Computed values

Substitutional F (F_Al) in the off-centre configuration in trigonal Ni2Al3 (space group P-3m1, no. 164) (the 1a Al site) was studied in r²SCAN (remark: not checked against measurements; a lower pair with a displaced host atom isn't counted; only metastable, as the same atoms are lower as a pair), where its formation energy relative to the most stable F site in the extreme Ni-rich limit, where a native defect has zero formation energy equals 2.89 eV.